Calculated properties

Ca-Cu-In compound CaCu4In (F-43m); r2SCAN; real part of the dielectric function at 633 nm: -8.8; absorptive part ε2 of the complex permittivity for 633 nm light: 32
copper technetium oxide CuTc2O8 (P-1); r²SCAN+rVV10; elastic constant C44: 22.7 GPa; elastic constant C55: 15.1 GPa; elastic constant C66: 15.9 GPa; elastic constant C14: 5.4 GPa; elastic constant C15: 0.7 GPa; elastic constant C16: 7.3 GPa
calcium zirconium platinum silicide Ca2ZrPt3Si4 (P-4m2); r2SCAN; real part of the dielectric function at 633 nm: -2.9; absorptive part ε2 of the complex permittivity for 633 nm light: 20
Fe3Te4 (R-3); r2SCAN; average QTAIM charge of Fe: 0.42 e; average QTAIM charge of Te: -0.31 e